Task: estimate the GGA-PBEsol result for intermetallic FeGaAl (I4mm).
Answer: E_form -0.28 eV per atom

Q: What does GGA-PBEsol give for intermetallic CrAgNi2 (F222)?
A: The E_form is 0.28 eV per atom.

Q: What does HSE give for Sc4PtNi2Ga (R-3m)?
A: The E_form is -0.79 eV per atom.

Task: estimate the PET-OMat-S (machine-learned potential) result for Bi5GeS5 (C2/m).
Answer: E_form -0.13 eV per atom

Task: estimate the r²SCAN result for barium strontium oxide (BaSr3O4) (Cmmm).
Answer: E_form -2.94 eV per atom

Task: estimate the GGA-PBEsol result for B3Al4As6Sb (Imm2).
Answer: E_form -0.01 eV per atom

Q: What does MACE-MPA-0 (machine-learned potential) give for MnFeRhGe (F-43m)?
A: The E_form is -0.26 eV per atom.

Q: What does GGA-PBEsol give for copper scandium tin selenide (CuScSnSe4) (Imma)?
A: The E_form is -0.78 eV per atom.

Q: What does LDA give for Sr2HfSnS6 (P4mm) (remark: doubtful: it includes the strain energy of another functional's geometry)?
A: The E_form is -1.50 eV per atom.

Task: estimate the RPA@r2SCAN result for Cs2Sr2PAs (P4mm).
Answer: E_form -0.93 eV per atom

Task: estimate the r²SCAN result for CoPS (P2_1/c).
Answer: E_form -0.63 eV per atom

Q: What does GGA-PBEsol give for hafnium tin oxide (HfSnO4) (I-4m2)?
A: The E_form is -2.62 eV per atom.